PBEsol gives AgCuAu2Sn2 (Immm) a formation enthalpy of -0.11 eV atom⁻¹. LDA predicts that the (100) surface plane of Al2Nb3 (P4/mbm) (t_film = 17.4 Å) has an E_vac − EF of 4.41 eV.